First-principles data

r2SCAN run on Zn₆Nb₂Hf [R3̄m] finished: ⟨V_Bader⟩(Hf) = 14.8 Å^3, ⟨V_Bader⟩(Nb) = 16.4 Å^3, ⟨V_Bader⟩(Zn) = 15.5 Å^3
r2SCAN run on NiSc₃Ge₃ [C2/m] finished: ⟨V_Bader⟩(Sc) = 11.7 Å^3, ⟨V_Bader⟩(Ni) = 15.8 Å^3, ⟨V_Bader⟩(Ge) = 24.0 Å^3
r2SCAN+U run on FeCoLa₂Sr₂O₈ [Pm] finished: ⟨V_Bader⟩(Sr) = 15.7 Å^3, ⟨V_Bader⟩(La) = 18.2 Å^3, ⟨V_Bader⟩(Co) = 7.6 Å^3, ⟨V_Bader⟩(Fe) = 7.1 Å^3, ⟨V_Bader⟩(O) = 13.1 Å^3
r2SCAN+rVV10 run on C₁₀H₁₅NO₂ [P1̄] finished: ⟨V_Bader⟩(C) = 8.9 Å^3, ⟨V_Bader⟩(H) = 6.8 Å^3, ⟨V_Bader⟩(O) = 14.8 Å^3, ⟨V_Bader⟩(N) = 7.9 Å^3